Within DFT (r2SCAN), AlSbO4·H2O (space group No. 2) is found to have a density of 4.11 g/cm3, a signed distance to the hull of all other phases (positive above) of 160 meV per atom and an atomisation energy per atom of 4.49 eV atom⁻¹.